DFT results

## Ag6AsPS6 in R3
MACE-MPA-0 (machine-learned potential) results
remark: doubtful: it relaxed to a cell whose proportions differ from the given one's by over 8%
bulk modulus B: 28 GPa

## IrFeTiHf in F-43m, neutral Hf-on-Ir antisite (HfIr), 32-atom supercell, referenced to the pure elements
SCAN+rVV10 results
remark: doubtful: it includes the strain energy of another functional's geometry
energy of formation: 4.31 eV

## InZr4GeN2(11-20) surface in P-6m2, 6.5-Å-thick slab
HISS results
electronic density of states near the Fermi level (within about 0.2 eV): 0.399 states/eV per atom

## InY5Se4(0 0 1) surface in I4/m, 8.7-Å-thick slab
hybrid DFT (HSE06) results
E_vac − E_VBM: 3.11 eV

## MnFeAu4Ag12 in P-1
DFT (r2SCAN) results
net magnetic moment μ: 0.43 μB per atom

## K3Ag3As2 in R-3m, S substituting for As, 1 in 8
DFT (r2SCAN) results
unit-cell parameter a: 5.974 angstrom
c: 21.36 angstrom
avg. dopant–NN distance (3 neighbors): 2.519 angstrom
lattice volume change on a per-atom basis: -0.676 %

## Co3Ti7 in P63mc
mBEEF results
electronic density of states near the Fermi level (within about 0.4 eV): 1.193 states/eV per atom

## B-Ta2O5 in C2/c, neutral H interstitial, 28-atom cell
DFT-PBEsol results
remark: doubtful: the moment doesn't fit the electron count, so bands are partly filled on this k-mesh
computed largest energy gap near the Fermi level: 3.099 eV
computed energy gap between occupied and unoccupied states: 0.000 eV
measured: undoped Ta2O5 (phase not stated): band gap 4.0 eV (approximate)

## Ga4In6As3P5Sb2 in Cm
DFT-PBEsol results
formation energy referenced to the R3m phases of In3Ga2P4Sb and In3Ga2As4Sb: 5.451 meV per atom

## Al5ZnCo4 in P4/mmm
DFT-PBEsol results
electronic density of states near the Fermi level (within about 0.2 eV): 0.525 states/eV per atom
GH: 69.50 GPa
VRH Young's modulus: 181.1 GPa
elastic tensor component C11: 250.2 GPa
elastic tensor component C12: 110.8 GPa
elastic tensor component C13: 134.3 GPa

## AgP2F12 in P-1, 2D form, 1L
HSE06+D3(BJ) results
electronic density of states near the Fermi level (within about 0.2 eV): 0.299 states/eV per atom

## SrCa2Zn3 in P4/mmm
optB88-vdW results
remark: doubtful: it includes the strain energy of another functional's geometry
enthalpy of formation: -0.31 eV per atom